InGaZnO4 in a low-density amorphous state at 4.75 g/cm³, O atom (bonded to 1 In, 1 Ga and 1 Zn; 3.33 Å from the defect) at an O vacancy (charge +2; the missing O was bonded to 2 In and 1 Ga; nearest metals Ga at 2.0 Å, In at 2.4 Å, Zn at 2.8 Å, Ga at 2.8 Å and In at 2.8 Å) by r²SCAN (remark: not checked against measurements; a learned potential made the glass; includes a lasting rearrangement of the glass; without the cell's charged background, about 0.2 eV higher per unit of positive charge; with the core hole its sign may differ) => initial-state O 1s core-level shift (CLS) from the mean O binding energy in the defect-free film -0.30 eV, initial-state contribution to the O 1s binding energy shift, referenced to the same atom with no defect present -0.48 eV
amorphous In-Ga-Zn-O (In:Ga:Zn = 4:2:3), O atom (bonded to 1 In and 2 Ga; to 2 In and 1 Ga without the defect; 3.26 Å from the defect) at an O vacancy holding one H (charge +1; as H on metal; the missing O was bonded to 2 In and 1 Ga; nearest metals Ga at 1.6 Å, In at 2.1 Å, In at 2.9 Å, In at 3.1 Å and Ga at 3.2 Å) by r²SCAN (remark: not checked against measurements; a learned potential made the glass; without the cell's charged background, about 0.2 eV higher per unit of positive charge; with the core hole its sign may differ) => initial-state O 1s core-level shift (CLS) from the mean O binding energy in the defect-free film 0.17 eV, initial-state contribution to the O 1s binding energy shift, referenced to the same atom with no defect present -0.13 eV
amorphous In-Ga-Zn oxide (In:Ga:Zn = 2:2:1), interstitial H (charge -1) by r²SCAN (remark: not checked against measurements; a learned potential made the glass; without the cell's charged background, about 0.2 eV higher per unit of positive charge; with the core hole its sign may differ; some sites aren't minima in HSE06; some sites include a lasting rearrangement of the glass; most sites probably have a lower form) => initial-state O 1s ⟨EB(with defect) − EB(without defect)⟩ over the same O atoms within 4 Å of the defect (average of 32 sites) -0.11 eV, initial-state O 1s binding energy shift (averaged over O atoms within 4 Å of the defect, relative to the same atoms in the defect-free structure, minimum of 32 sites) -0.27 eV, initial-state O 1s BE shift (avg. over O within 4 Å of the defect vs. same atoms without it, max. of 32 sites) 0.16 eV
Ga2O3 in the amorphous state, O atom (bonded to 3 Ga; 3.07 Å from the defect) at interstitial H (charge +1; as a hydroxyl; nearest metals Ga at 2.3 Å, Ga at 2.3 Å, Ga at 2.8 Å, Ga at 2.8 Å and Ga at 3.2 Å) by r²SCAN (remark: not checked against measurements; a learned potential made the glass; without the cell's charged background, about 0.2 eV higher per unit of positive charge; with the core hole its sign may differ) => initial-state O 1s core-level shift (CLS) from the mean O binding energy in the defect-free film -0.37 eV, initial-state contribution to the O 1s binding energy shift, referenced to the same atom with no defect present 0.10 eV
a-InGaO (In:Ga = 1:1), O atom (bonded to 3 Ga; 3.24 Å from the defect) at an O vacancy holding one H (charge -1; as H on metal; the missing O was bonded to 3 In and 1 Ga; nearest metals Ga at 1.7 Å, In at 1.8 Å, In at 2.5 Å, Ga at 3.6 Å and Ga at 3.7 Å) by r²SCAN (remark: not checked against measurements; a learned potential made the glass; metals trap two of the electrons, and in HSE06 such forms are almost never as stable as charge +1; without the cell's charged background, about 0.2 eV higher per unit of positive charge; with the core hole its sign may differ) => initial-state O 1s core-level shift (CLS) from the mean O binding energy in the defect-free film -0.19 eV, initial-state contribution to the O 1s binding energy shift, referenced to the same atom with no defect present -0.24 eV
a-InZnO (In:Zn = 5:1), O atom (bonded to 3 In and 1 Zn; 3.83 Å from the defect) at an O vacancy holding two H (charge +2; as one H on metal and a hydroxyl; the missing O was bonded to 4 In and 1 Zn; nearest metals Zn at 2.0 Å, In at 2.3 Å, In at 2.6 Å, In at 2.7 Å and In at 2.8 Å) by r²SCAN (remark: not checked against measurements; a learned potential made the glass; without the cell's charged background, about 0.2 eV higher per unit of positive charge; with the core hole its sign may differ) => initial-state O 1s core-level shift (CLS) from the mean O binding energy in the defect-free film 0.13 eV, initial-state contribution to the O 1s binding energy shift, referenced to the same atom with no defect present 0.04 eV
amorphous SiO2 on amorphous InGaZnO4 (model 2), model's only O atom bonded to one Ga, one Si and one Zn in the amorphous SiO2 in a stack by PBEsol on HSE06 geometries (remark: atoms' shifts narrowly missed their lab check; one small model of the interface; includes this model's interface dipole) => initial-state O 1s core-level shift relative to the mean line inside amorphous InGaZnO4 -0.55 eV
amorphous In-Ga-Zn-O (In:Ga:Zn = 1:2:1), O atom (bonded to 3 In and 1 Ga; 3.67 Å from the defect) at interstitial H (charge +1; as a hydroxyl; nearest metals In at 2.7 Å, Ga at 2.9 Å, In at 2.9 Å, Ga at 3.2 Å and Ga at 3.3 Å) by r²SCAN (remark: not checked against measurements; a learned potential made the glass; includes a lasting rearrangement of the glass; without the cell's charged background, about 0.2 eV higher per unit of positive charge; with the core hole its sign may differ) => initial-state O 1s core-level shift (CLS) from the mean O binding energy in the defect-free film 0.15 eV, initial-state contribution to the O 1s binding energy shift, referenced to the same atom with no defect present 0.00 eV
amorphous In-Ga-Zn oxide (In:Ga:Zn = 1:3:2), O atom (bonded to 1 In and 2 Ga; 3.38 Å from the defect) at interstitial H (charge +1; as a hydroxyl; nearest metals Ga at 2.5 Å, Zn at 2.7 Å, In at 2.8 Å, Ga at 3.4 Å and Ga at 3.4 Å) by r²SCAN (remark: not checked against measurements; a learned potential made the glass; without the cell's charged background, about 0.2 eV higher per unit of positive charge; with the core hole its sign may differ) => initial-state O 1s core-level shift (CLS) from the mean O binding energy in the defect-free film 0.14 eV, initial-state contribution to the O 1s binding energy shift, referenced to the same atom with no defect present 0.07 eV
amorphous In-Ga-Zn oxide (In:Ga:Zn = 1:1:2), O atom (bonded to 4 Zn; 3.34 Å from the defect) at an O vacancy (charge 0; the missing O was bonded to 2 In and 2 Zn; nearest metals Zn at 1.7 Å, In at 1.8 Å, In at 2.5 Å, Zn at 2.6 Å and Zn at 3.5 Å) by r²SCAN (remark: not checked against measurements; a learned potential made the glass; with the core hole its sign may differ) => initial-state O 1s core-level shift (CLS) from the mean O binding energy in the defect-free film -0.06 eV, initial-state contribution to the O 1s binding energy shift, referenced to the same atom with no defect present -0.15 eV
amorphous In-Ga-Zn-O (In:Ga:Zn = 3:1:1), O atom (bonded to 2 In and 2 Zn; 2.60 Å from the defect) at interstitial H (charge +1; as a hydroxyl; nearest metals In at 2.5 Å, Zn at 2.6 Å, In at 2.8 Å, In at 2.8 Å and Zn at 2.8 Å) by r²SCAN (remark: not checked against measurements; a learned potential made the glass; includes a lasting rearrangement of the glass; without the cell's charged background, about 0.2 eV higher per unit of positive charge; with the core hole its sign may differ) => initial-state O 1s core-level shift (CLS) from the mean O binding energy in the defect-free film 0.17 eV, initial-state contribution to the O 1s binding energy shift, referenced to the same atom with no defect present 0.10 eV
amorphous In-Ga-Zn-O (In:Ga:Zn = 2:1:2), O atom (bonded to 1 In, 1 Ga and 1 Zn; 2.64 Å from the defect) at interstitial H (charge -1; as a hydroxyl; nearest metals Zn at 2.4 Å, Zn at 2.4 Å, Zn at 2.6 Å, In at 2.9 Å and In at 3.0 Å) by r²SCAN (remark: not checked against measurements; a learned potential made the glass; it may ionize in a larger cell; metals trap two of the electrons, and in HSE06 such forms are almost never as stable as charge +1; includes a lasting rearrangement of the glass; without the cell's charged background, about 0.2 eV higher per unit of positive charge; with the core hole its sign may differ) => initial-state O 1s core-level shift (CLS) from the mean O binding energy in the defect-free film 0.07 eV, initial-state contribution to the O 1s binding energy shift, referenced to the same atom with no defect present -0.08 eV
amorphous In-Ga-Zn-O (In:Ga:Zn = 4:1:1), O atom (bonded to 2 In and 2 Ga; 3.35 Å from the defect) at an O vacancy (charge +2; the missing O was bonded to 2 In and 2 Ga; nearest metals Ga at 2.2 Å, In at 2.3 Å, In at 2.5 Å, Ga at 2.8 Å and Zn at 3.3 Å) by r²SCAN (remark: not checked against measurements; a learned potential made the glass; includes a lasting rearrangement of the glass; without the cell's charged background, about 0.2 eV higher per unit of positive charge; with the core hole its sign may differ) => initial-state O 1s core-level shift (CLS) from the mean O binding energy in the defect-free film 0.21 eV, initial-state contribution to the O 1s binding energy shift, referenced to the same atom with no defect present 0.15 eV
amorphous In-Ga-Zn-O (In:Ga:Zn = 5:1:3), O atom (bonded to 2 In and 2 Zn; 3.44 Å from the defect) at an O vacancy (charge 0; the missing O was bonded to 3 In and 1 Zn; nearest metals Zn at 1.6 Å, In at 2.0 Å, In at 2.2 Å, In at 2.4 Å and In at 3.6 Å) by r²SCAN (remark: not checked against measurements; a learned potential made the glass; it may ionize in a larger cell; with the core hole its sign may differ) => initial-state O 1s core-level shift (CLS) from the mean O binding energy in the defect-free film -0.26 eV, initial-state contribution to the O 1s binding energy shift, referenced to the same atom with no defect present -0.15 eV
amorphous In-Ga-Zn-O (In:Ga:Zn = 2:1:1), O atom (bonded to 1 Ga and 2 Zn; 3.38 Å from the defect) at an O vacancy holding one H (charge -1; as H on metal; the missing O was bonded to 1 In and 2 Ga; nearest metals Ga at 1.9 Å, In at 2.0 Å, Ga at 2.7 Å, Zn at 3.1 Å and Zn at 3.3 Å) by r²SCAN (remark: not checked against measurements; a learned potential made the glass; it may ionize in a larger cell; metals trap two of the electrons, and in HSE06 such forms are almost never as stable as charge +1; without the cell's charged background, about 0.2 eV higher per unit of positive charge; with the core hole its sign may differ) => initial-state O 1s core-level shift (CLS) from the mean O binding energy in the defect-free film -0.45 eV, initial-state contribution to the O 1s binding energy shift, referenced to the same atom with no defect present 0.08 eV
In2O3 in the amorphous state, O atom (bonded to 3 In; to 4 In without the defect; 3.28 Å from the defect) at an O vacancy (charge 0; the missing O was bonded to 4 In; nearest metals In at 1.8 Å, In at 2.0 Å, In at 2.6 Å, In at 3.0 Å and In at 3.7 Å) by r²SCAN (remark: not checked against measurements; a learned potential made the glass; it may ionize in a larger cell; with the core hole its sign may differ) => initial-state O 1s core-level shift (CLS) from the mean O binding energy in the defect-free film 0.05 eV, initial-state contribution to the O 1s binding energy shift, referenced to the same atom with no defect present -0.48 eV